Calculated properties

r²SCAN+rVV10 gives the band of the Si-O stretch of OH bonded to Si (the lower in wavenumber of 2 such; 2 modes per cell) at the reacting site after the step O-Ru(C5H5)(CO)2* + H2O → O-Ru(OH)(CO)2* + CpH (earlier: RuCpEt(CO)2 binds at O-H and loses Et as C2H6) on (101) surface of α-cristobalite SiO$_2$ with 4.9 Q³ silanols/nm² (1.6 nm² cell) (remark: the product may have lower forms) an average interatomic distance in the bonds that stretch of 1.626 Å, an interatomic force constant along the bond axis, from the Cartesian Hessian of 27.0 eV/Å² and a relative weight of the specified vibration in the band of 77 %.